DFT results

When La4AuAg2Ga in No. 166 is calculated with r²SCAN, the formation enthalpy is -0.5 eV atom⁻¹.
When antimony telluride in No. 109 is calculated with DFT-LDA (remark: doubtful: it includes the strain energy of another functional's geometry), the formation enthalpy is 0.1 eV atom⁻¹. Measurements on Sb2Te3 (rhombohedral, R-3m) find a formation enthalpy of -56.5 kJ/mol (298 K).
We ran GGA-PBEsol on Ba2CoZnN in P4/mmm and found that its formation enthalpy is -0.3 eV atom⁻¹.
We ran DFT-LDA on UFe4Si4 in No. 87 (remark: not the ground state; doubtful: it includes the strain energy of another functional's geometry) and found that its formation enthalpy is -0.4 eV atom⁻¹.